Calculated properties

reaction MoF5(g) + 5/8 Si2Cl6(g) + 15/8 H2(g) → Mo(s) + 5/4 SiF4(g) + 15/4 HCl(g) / ωB97M(2) with measured sublimation enthalpies (remark: the same calculation in ωB97M-V missed its lab check) / reaction enthalpy at 298 K: -4.25 eV
balanced reaction RuO4(g) + 8 N2H4(g) ⟶ Ru(s) + 4 H2O(g) + 4 H2(g) + 8 NHNH(g) / CCSD(T) with measured sublimation enthalpies / reaction enthalpy at 298 K: 0.51 eV